{"compound": "TS3 (aq.) of OH⁻/N(CH3)4⁺ etching of the Si-Ge bond in cluster Si(GeH3)3-GeH3 modelling SiGe", "system": "3 further explicit waters, etchant at 1 mol/L, its parts already together, associative path; at this point: H transfer", "method": "ωB97M-V/SMD//B3LYP-D4", "intrinsic atomic orbital charge on the central Si [e]": 0.63, "intrinsic atomic orbital charge on the leaving Ge [e]": -0.12}
{"compound": "second intermediate in the aqueous cleavage of the Si-Si bond of Si(OH)F-Si on an edge of a ten-atom cage cut from silicon and capped with H, as on a (100) face (a cluster model of silicon) by F⁻ with NH4⁺", "system": "3 further explicit waters, etchant at 1 mol/L, its parts already together, associative path; at this point: with the bond broken and a new group on the center", "method": "ωB97M-V/SMD//B3LYP-D4", "intrinsic atomic orbital charge on the central Si [e]": 1.65, "intrinsic atomic orbital charge on the leaving Si [e]": -0.37}
{"compound": "fourth intermediate in the aqueous cleavage of the Si-Ge bond of SiF3-Ge(SiH3)3 (a cluster model of SiGe) by OH⁻", "system": "3 further explicit waters, etchant at 1 mol/L, associative path; at this point: with the bond broken and a new group on the center", "method": "ωB97M-V/SMD//B3LYP-D4", "intrinsic atomic orbital charge on the central Si [e]": 2.01, "intrinsic atomic orbital charge on the leaving Ge [e]": -0.60}
{"compound": "Int2 of Si-Ge bond breaking in Si(GeH3)(OH)2-GeH3 by F⁻ in aqueous solution (cluster model of SiGe)", "system": "6 further explicit waters, etchant at 1 mol/L, associative path; at this point: with the bond broken and a new group on the center", "method": "ωB97M-V/SMD//B3LYP-D4", "intrinsic atomic orbital charge on the central Si [e]": 1.60, "intrinsic atomic orbital charge on the leaving Ge [e]": -0.35, "Si-F Wiberg bond order (new bond)": 0.61}
{"compound": "third transition state in the aqueous cleavage of the Si-Si bond of Si(OH)F-Si on an edge of a ten-atom cage cut from silicon and capped with H, as on a (100) face (a cluster model of silicon) by OH⁻ with N(CH3)4⁺", "system": "3 further explicit waters, etchant at 1 mol/L, its parts already together, associative path; at this point: H transfer", "method": "ωB97M-V/SMD//B3LYP-D4", "intrinsic atomic orbital charge on the central Si [e]": 1.57, "intrinsic atomic orbital charge on the leaving Si [e]": -0.21}